Formula  Symmetry  Case  Method  Result
Cu4TaO4  #13  -  r2SCAN meta-GGA  formation energy -1.37 eV/atom
NbCuSiSb  #63  -  r²SCAN+rVV10  density 7.72 g/cm³; energy above competing phases 50 meV/atom; cohesive energy 4.98 eV/atom; states at Fermi level 0.20 per eV per atom
Zn2SeS  #33  (010)-oriented surface  r2SCAN meta-GGA  surface energy 0.43 J/m2
Mn2VI6  #58  -  r²SCAN+U+rVV10  formation energy -0.76 eV/atom
Sc7Si3  #140  -  r2SCAN meta-GGA  calculated band gap 0.00 eV
PtIr2O6  #136  -  r2SCAN meta-GGA  largest atomic moment 0.28 μB; magnetisation 0.17 T; size of the spin polarisation at Fermi level 16 %; lead of parallel spins over the best other order 4 meV per magnetic atom
ScHf3N5  #2  -  r2SCAN meta-GGA  formation energy -1.95 eV/atom
Co4Pd  #87  (110)-oriented surface  r²SCAN+rVV10  surface energy 2.57 J/m2
Ta3N2  #157  -  r2SCAN meta-GGA  formation energy -1.11 eV/atom
Cs2Hg3Sn2  #199  (100)-oriented surface  r2SCAN meta-GGA  surface energy 0.24 J/m2
Ta3BC2  #59  (001)-oriented surface  r2SCAN meta-GGA  surface energy 1.61 J/m2
CoGaSn2Sb3  #2  -  r²SCAN+rVV10  largest atomic moment 0.35 μB; magnetisation 0.00 T; size of the spin polarisation at Fermi level 32 %
HfZrCo4Si2  #156  -  r2SCAN meta-GGA  shear modulus 125 GPa; Young's modulus 314 GPa
La3Si3Sb  #123  -  r2SCAN meta-GGA  formation energy -0.73 eV/atom
SiTe2  #14  -  r²SCAN+rVV10  formation energy -0.08 eV/atom
Na4MgWO6  Fdd2  (011) surface  r²SCAN+rVV10  surface energy 1.12 J/m2